DFT results

PET-MAD-S 1.6 (machine-learned potential) run on Au4 Lu1 Zr1 (C2/m, #12) finished: G_VRH = 42.69 GPa, aggregate Young's modulus Y (VRH) = 114.4 GPa
PET-OMat-S (machine-learned potential) run on Hf2 Ni1 Ru1 (P4/mmm, #123) finished: G_VRH = 57.97 GPa, aggregate Young's modulus Y (VRH) = 155.9 GPa, stiffness matrix element C11 = 262.2 GPa, stiffness matrix element C12 = 110.6 GPa, stiffness matrix element C13 = 135.7 GPa, stiffness matrix element C33 = 215.3 GPa